Simulation summary

| Compound | System | Theory | Remark | Arrhenius activation energy of desorption of the gaseous product (250 °C) [eV] | Log10 of the rate constant of desorption of the gaseous product in s⁻¹ (250 °C) |
|---|---|---|---|---|---|
| SiOCH, modeled as methylated amorphous SiO₂ with 2.8 Si-CH₃ and 1.4 OH per nm² | reaction O-H* + SiCl4 → O-SiCl3* + HCl, 1.45 nm² supercell, gas pressure 10 Pa | transition-state theory on optB88-vdW//r2SCAN+rVV10 | not checked against measurements; one patch of a glass that a learned potential made; the slab may have a lower form | 0.24 | 11.5 |
| a-Si₃N₄ surface bearing 4.3 NH₂ groups and 4.3 NH groups per nm² | reaction C2H3O2* + H* → AcOH at a full inhibitor layer of acetic acid (bound by AcOH + NH2* → C2H3O2* + NH3; 4.3 per nm²), 1.16 nm² supercell | transition-state theory on optB88-vdW//r2SCAN+rVV10 | r2SCAN+rVV10 missed its lab check on layers' densities and losses; its edge-sharing tetrahedra may be unusually reactive; one patch of a glass that a learned potential made; the slab has a lower form | 2.05 | -1.4 |
| amorphous HfO₂ surface bearing 6.7 OH groups per nm² | reaction C2H3O2* + H2 → AcOH + H* at a full inhibitor layer of acetic acid (bound by AcOH + OH* → C2H3O2* + H2O; 6.7 per nm²), 1.19 nm² supercell, gas pressure 10 Pa | transition-state theory on rev-vdW-DF2//r2SCAN+rVV10 | r2SCAN+rVV10 missed its lab check on layers' densities and losses; one patch of a glass that a learned potential made; with estimated vibrations | 0.47 | 12.3 |